First-principles data

Calculations on CsRb2InBr2Cl2 (P2/m) with vdW-DF-cx (remark: doubtful: the cell and its end members may not have kept one structure) yield an energy of mixing from CsRb2InBr4 and CsRb2InCl4 in the P2/m structure of 14.59 meV/atom.